Computed values

Formula & Space group & Functional & Remark & Mixing energy relative to CoPt₃Ni₄ and CoPt₃Cu₄ in the Imm2 structure [meV atom⁻¹] \\
\hline
Co₂Pt₆Cu₅Ni₃ & C2, monoclinic & EAM (force field) & doubtful: the cell and its end members may not have kept one structure & 0.273 \\